Calculated properties

compound, symmetry, case, method, H...O separation between the hydrogen of the defect and the closest acceptor it points towards [Å], length of the defect's N-H bond [Å]
cubic Y2O3, Ia-3, "N on O's site next to interstitial H, charge 0, C1 symmetry", PBEsol at r2SCAN's lattice, 2.158, 1.047